Task: estimate the r²SCAN result for BaMnRhP2 (space group I-4m2) (remark: without LO-TO splitting).
Answer: highest phonon wavenumber at q = 0 (without LO–TO splitting) 397 cm-1

Task: estimate the PET-OMat-S (machine-learned potential) result for InAl2As3 (space group Pmn2_1) (remark: without LO-TO splitting).
Answer: highest phonon wavenumber at q = 0 (without LO–TO splitting) 355 cm-1

Q: What does SevenNet-0 (machine-learned potential) give for BeCu2I4 (space group I-42m) (remark: without LO-TO splitting)?
A: The highest phonon wavenumber at q = 0 (without LO–TO splitting) is 439 cm-1.

Task: estimate the PET-OMAD-S (machine-learned potential) result for HfMoSi (space group P-62m) (remark: without LO-TO splitting).
Answer: highest phonon wavenumber at q = 0 (without LO–TO splitting) 412 cm-1

Task: estimate the PET-OMat-S (machine-learned potential) result for AgAuCuSn (space group P3m1) (remark: without LO-TO splitting).
Answer: highest phonon wavenumber at q = 0 (without LO–TO splitting) 206 cm-1

Q: What does PET-MAD-S 1.6 (machine-learned potential) give for Ag8In2Sn (space group C2/m) (remark: without LO-TO splitting)?
A: The highest phonon wavenumber at q = 0 (without LO–TO splitting) is 137 cm-1.

Q: What does PET-OMat-S (machine-learned potential) give for SrPd2Au4 (space group I4/mmm) (remark: without LO-TO splitting)?
A: The highest phonon wavenumber at q = 0 (without LO–TO splitting) is 196 cm-1.

Q: What does PET-MAD-S 1.6 (machine-learned potential) give for Ti4Nb4Zn (space group I4/mmm) (remark: without LO-TO splitting)?
A: The highest phonon wavenumber at q = 0 (without LO–TO splitting) is 232 cm-1.